Calculated properties

* Li2AlGaSe2Te2 [P1]: DFT-PBEsol atomic volume 26.1 A^3/atom
* NaTiS2 [P-3m1]: DFT-PBEsol electronic density of states near the Fermi level (within about 0.2 eV) 0.569 states/eV per atom, average Fermi velocity 3.332 10⁵ m/s, G_Hill 42.22 GPa, Young's modulus (Voigt–Reuss–Hill average) 104.7 GPa, elastic stiffness constant C11 130.3 GPa, elastic stiffness constant C12 36.32 GPa
* ZnY2Pd3 [P4/mmm], +2% equibiaxial strain in (001): LAK calculated energy gap 0.00 eV
* Ba2Zn2Se3S [Pm]: PET-OMat-S+D3(BJ) (machine-learned potential) atomic volume 33.9 A^3/atom